DFT results

| compound | system | theory | remark | adsorption energy E_ads prior to reaction, with negative values for exothermic adsorption [eV] | energy of reaction, separated reactants to product [eV] |
|---|---|---|---|---|---|
| α-cristobalite SiO2(101) slab with a surface concentration of 4.9 F atoms per nm² | etch step (*O)2SiF2 + Cl(g) → (*O)SiClF2 + *O• (Cl• breaking the Si-O back bond, from the Si side; once the site has reacted with 1 HF), 1.63 nm² slab cell | rev-vdW-DF2//r²SCAN+rVV10 | not checked against measurements; without the halogen atom's spin-orbit coupling | -0.22 | 0.86 |